Computed values

a (100)-oriented orthorhombic Cd$_3$Mg$_2$S$_3$Se$_2$ surface (Imm2) (d$_{slab}$ = 4.2 Å) was studied in HSE06, where its VBM depth below vacuum equals 6.36 eV. Within LDA, a two-dimensional (2D) nanosheet of monoclinic hafnium platinum sulfide (Hf$_3$PtS$_8$) (P2/m) (2-layer stack) is found to have a VBM depth below vacuum of 6.39 eV.